β-silicon nitride, As_Si defect, charge 0, spin 1/2, about Cs symmetry, nucleus: N with 2 Si at 1.73 Å and 1 As at 1.84 Å, 1.84 Å from the atom with the most spin; r2SCAN on HSE06 geometries (remark: this charge is never the stable one; in a test radical the isotropic part was over 25% off the all-electron value); isotropic ¹⁴N hyperfine coupling a 34.4 MHz; axial ¹⁴N hyperfine coupling b (A∥ = a + 2b) 3.51 MHz